Calculated properties

Pd (Fm-3m), I migration by the interstitial mechanism / PBEsol + harmonic transition-state theory on rescaled r2SCAN geometries and vibrations (remark: not checked against measurements; run without spin, though r2SCAN would give the crystal moments; the small cell strains the interstitial, raising its energy; the small cell strains the saddle, raising its energy; one saddle of the network is mostly a move of host atoms, with an assumed prefactor; most of the impurity would be trapped at vacancies, so a measured diffusivity would be lower) / common logarithm of the diffusion constant in m² s⁻¹ at 100 °C -14.0 / common logarithm of the diffusion constant in m² s⁻¹ at 400 °C -10.5 / common logarithm of the diffusion constant in m² s⁻¹ at 800 °C -8.9 / apparent activation energy of the diffusion coefficient at 400 °C 0.58 eV / log10 D_0 (D_0 in m²/s, T = 400 °C) -6.2
cubic cobalt disilicide (CoSi₂) (Fm3̄m, No. 225), H hopping between interstitial positions, over-barrier hopping only / r2SCAN+rVV10 + harmonic transition-state theory on rescaled r2SCAN geometries and vibrations (remark: not checked against measurements) / common logarithm of the diffusion constant in m² s⁻¹ at 100 °C -9.2 / common logarithm of the diffusion constant in m² s⁻¹ at 400 °C -8.2 / common logarithm of the diffusion constant in m² s⁻¹ at 800 °C -7.8 / apparent activation energy of the diffusion coefficient at 400 °C 0.16 eV / log10 D_0 (D_0 in m²/s, T = 400 °C) -7.0
tetragonal dititanium nitride (Ti₂N) (P4₂/mnm, No. 136), Cl hopping between interstitial positions, ground state Cl_N with the N atom pushed out, slow direction lying in (001) / r2SCAN+rVV10 + harmonic transition-state theory on rescaled r2SCAN geometries and vibrations (remark: not checked against measurements; the lowest interstitial has a host atom off its site, which may take a high barrier to reach; in the undisturbed crystal it would dissolve less, bind to vacancies more strongly and perhaps move faster; one saddle of the network is mostly a move of host atoms, with an assumed prefactor; reaching this path from the most stable site may cost more) / common logarithm of the diffusion constant in m² s⁻¹ at 100 °C -45.1 / common logarithm of the diffusion constant in m² s⁻¹ at 400 °C -28.2 / common logarithm of the diffusion constant in m² s⁻¹ at 800 °C -20.2 / apparent activation energy of the diffusion coefficient at 400 °C 2.82 eV / log10 D_0 (D_0 in m²/s, T = 400 °C) -7.1
hexagonal titanium (Ti) (P6₃/mmc, No. 194), Ar hopping between interstitial positions, along [001], the slowest diffusion direction / r2SCAN+rVV10 + harmonic transition-state theory on rescaled r2SCAN geometries and vibrations (remark: not checked against measurements; most of the impurity would be trapped at vacancies, so a measured diffusivity would be lower) / common logarithm of the diffusion constant in m² s⁻¹ at 100 °C -20.4 / common logarithm of the diffusion constant in m² s⁻¹ at 400 °C -13.9 / common logarithm of the diffusion constant in m² s⁻¹ at 800 °C -10.9 / apparent activation energy of the diffusion coefficient at 400 °C 1.08 eV / log10 D_0 (D_0 in m²/s, T = 400 °C) -5.8
tetragonal N₃Nb₄ (I4/mmm, No. 139), F hopping between interstitial positions, ground state F on an N site with that N atom ejected, along the fastest direction, nearly isotropic / r2SCAN+rVV10 + harmonic transition-state theory on rescaled r2SCAN geometries and vibrations (remark: not checked against measurements; the lowest interstitial has a host atom off its site, which may take a high barrier to reach; most of the impurity would be trapped at vacancies, so a measured diffusivity would be lower) / common logarithm of the diffusion constant in m² s⁻¹ at 100 °C -49.9 / common logarithm of the diffusion constant in m² s⁻¹ at 400 °C -30.4 / common logarithm of the diffusion constant in m² s⁻¹ at 800 °C -21.4 / apparent activation energy of the diffusion coefficient at 400 °C 3.23 eV / log10 D_0 (D_0 in m²/s, T = 400 °C) -6.2
cubic gold (Au) (Fm3̄m, No. 225), B hopping between interstitial positions / RPBE + harmonic transition-state theory on rescaled r2SCAN geometries and vibrations (remark: the same calculation in r2SCAN missed its lab check on diffusivities) / common logarithm of the diffusion constant in m² s⁻¹ at 100 °C -14.6 / common logarithm of the diffusion constant in m² s⁻¹ at 400 °C -10.8 / common logarithm of the diffusion constant in m² s⁻¹ at 800 °C -9.1 / apparent activation energy of the diffusion coefficient at 400 °C 0.63 eV / log10 D_0 (D_0 in m²/s, T = 400 °C) -6.1
PtAl2 (Fm-3m), Br migration by the interstitial mechanism, at rest Br takes a site of Pt and pushes that atom out / PBEsol + harmonic transition-state theory on rescaled r2SCAN geometries and vibrations (remark: not checked against measurements; the lowest interstitial has a host atom off its site, which may take a high barrier to reach; in the undisturbed crystal it would dissolve less, bind to vacancies much more strongly and perhaps move faster; one saddle of the network is mostly a move of host atoms, with an assumed prefactor; reaching this path from the most stable site may cost more) / common logarithm of the diffusion constant in m² s⁻¹ at 100 °C -40.7 / common logarithm of the diffusion constant in m² s⁻¹ at 400 °C -25.5 / common logarithm of the diffusion constant in m² s⁻¹ at 800 °C -18.5 / apparent activation energy of the diffusion coefficient at 400 °C 2.52 eV / log10 D_0 (D_0 in m²/s, T = 400 °C) -6.6
cubic niobium carbide (NbC) (Fm3̄m, No. 225), Cl hopping between interstitial positions, resting state: Cl_C + kicked-out C / r2SCAN + harmonic transition-state theory (remark: not checked against measurements; the small cell strains the interstitial, raising its energy; the small cell strains the saddle, raising its energy; a lower path may have been missed; most of the impurity would be trapped at vacancies, so a measured diffusivity would be lower; reaching this path from the most stable site may cost more) / common logarithm of the diffusion constant in m² s⁻¹ at 100 °C -64.4 / common logarithm of the diffusion constant in m² s⁻¹ at 400 °C -39.3 / common logarithm of the diffusion constant in m² s⁻¹ at 800 °C -27.7 / apparent activation energy of the diffusion coefficient at 400 °C 4.16 eV / log10 D_0 (D_0 in m²/s, T = 400 °C) -8.2
added fluorine atom in amorphous Ti₄₇N₃₃O₂₀, without quantum tunnelling, averaged across cells / RPBE + harmonic transition-state theory on rescaled r2SCAN geometries and vibrations (remark: not checked against measurements; a site's energy may be too low, if the glass itself settled; a most stable site has a host atom moved to another place, and a lower one may have been missed; the glass itself settled at a site, which makes this unsure; the glass itself settled at a saddle, which makes this unsure; a cell of the glass isn't fully settled; the settled glass's own saddles weren't calculated, which makes the barrier unsure; for H in metallic glasses such barriers are mostly above the measured ones; a learned potential made the glass; may be off by several orders of magnitude) / log10 diff. coeff. (m²/s) at 25 °C -48.4 / log10 diff. coeff. (m²/s) at 100 °C -40.1 / log10 diff. coeff. (m²/s) at 400 °C -25.3
tetragonal titanium trialuminide (TiAl₃) (I4/mmm, No. 139), Br hopping between interstitial positions, Br on the Al site with that Al atom displaced, slowest direction, along [001] / RPBE + harmonic transition-state theory on rescaled r2SCAN geometries and vibrations (remark: not checked against measurements; one saddle of the network is mostly a move of host atoms, with an assumed prefactor; most of the impurity would be trapped at vacancies, so a measured diffusivity would be lower) / common logarithm of the diffusion constant in m² s⁻¹ at 100 °C -23.2 / common logarithm of the diffusion constant in m² s⁻¹ at 400 °C -16.3 / common logarithm of the diffusion constant in m² s⁻¹ at 800 °C -13.1 / apparent activation energy of the diffusion coefficient at 400 °C 1.13 eV / log10 D_0 (D_0 in m²/s, T = 400 °C) -7.8
an extra Ar atom in amorphous TiSi, mean over cells, no tunneling / RPBE + harmonic transition-state theory on rescaled r2SCAN geometries and vibrations (remark: not checked against measurements; a site's energy may be too low, if the glass itself settled; a most stable site has a host atom moved to another place, and a lower one may have been missed; the chain of hops may not join up in DFT; for H in metallic glasses such barriers are mostly above the measured ones; a learned potential made the glass; may be off by several orders of magnitude) / log10 diff. coeff. (m²/s) at 25 °C -58.6 / log10 diff. coeff. (m²/s) at 100 °C -48.3 / log10 diff. coeff. (m²/s) at 400 °C -30.0
hexagonal niobium diboride (NbB₂) (P6/mmm, No. 191), Cl hopping between interstitial positions, parallel to [001], where diffusion is fastest / RPBE + harmonic transition-state theory on rescaled r2SCAN geometries and vibrations (remark: not checked against measurements; the real crystal is probably full of vacancies, unlike this ideal one; the small cell strains the interstitial, raising its energy; the small cell strains the saddle, raising its energy; most of the impurity would be trapped at vacancies, so a measured diffusivity would be lower) / common logarithm of the diffusion constant in m² s⁻¹ at 100 °C -16.5 / common logarithm of the diffusion constant in m² s⁻¹ at 400 °C -12.0 / common logarithm of the diffusion constant in m² s⁻¹ at 800 °C -9.9 / apparent activation energy of the diffusion coefficient at 400 °C 0.75 eV / log10 D_0 (D_0 in m²/s, T = 400 °C) -6.4
Ti3SiC2 (P63/mmc), H migration by the interstitial mechanism, no tunneling, in the fastest direction, within the (001) plane / r2SCAN+rVV10 + harmonic transition-state theory on rescaled r2SCAN geometries and vibrations (remark: not checked against measurements) / common logarithm of the diffusion constant in m² s⁻¹ at 100 °C -11.6 / common logarithm of the diffusion constant in m² s⁻¹ at 400 °C -9.3 / common logarithm of the diffusion constant in m² s⁻¹ at 800 °C -8.2 / apparent activation energy of the diffusion coefficient at 400 °C 0.39 eV / log10 D_0 (D_0 in m²/s, T = 400 °C) -6.4
added boron atom in amorphous Ti₃₇Al₂₇C₃₆, without quantum tunnelling, averaged across cells / PBEsol + harmonic transition-state theory on rescaled r2SCAN geometries and vibrations (remark: not checked against measurements; a most stable site has a host atom moved to another place, and a lower one may have been missed; for H in metallic glasses such barriers are mostly above the measured ones; a learned potential made the glass; may be off by several orders of magnitude) / log10 diff. coeff. (m²/s) at 25 °C -47.5 / log10 diff. coeff. (m²/s) at 100 °C -39.3 / log10 diff. coeff. (m²/s) at 400 °C -24.6
trigonal ditantalum nitride (Ta₂N) (P3̄1m, No. 162), Br hopping between interstitial positions, along [001], the slowest diffusion direction / PBEsol + harmonic transition-state theory on rescaled r2SCAN geometries and vibrations (remark: not checked against measurements; the lowest interstitial has a host atom off its site, which may take a high barrier to reach; in the undisturbed crystal it would dissolve less, bind to vacancies more strongly and perhaps move faster; the small cell strains the interstitial, raising its energy; the small cell strains the saddle, raising its energy; most of the impurity would be trapped at vacancies, so a measured diffusivity would be lower; reaching this path from the most stable site may cost more) / common logarithm of the diffusion constant in m² s⁻¹ at 100 °C -39.3 / common logarithm of the diffusion constant in m² s⁻¹ at 400 °C -24.9 / common logarithm of the diffusion constant in m² s⁻¹ at 800 °C -18.2 / apparent activation energy of the diffusion coefficient at 400 °C 2.39 eV / log10 D_0 (D_0 in m²/s, T = 400 °C) -7.0
Ru2Al3 (I4/mmm), P migration by the interstitial mechanism, in the fastest direction, within the (001) plane / RPBE + harmonic transition-state theory on rescaled r2SCAN geometries and vibrations (remark: not checked against measurements; most of the impurity would be trapped at vacancies, so a measured diffusivity would be lower) / common logarithm of the diffusion constant in m² s⁻¹ at 100 °C -23.3 / common logarithm of the diffusion constant in m² s⁻¹ at 400 °C -15.7 / common logarithm of the diffusion constant in m² s⁻¹ at 800 °C -12.2 / apparent activation energy of the diffusion coefficient at 400 °C 1.26 eV / log10 D_0 (D_0 in m²/s, T = 400 °C) -6.3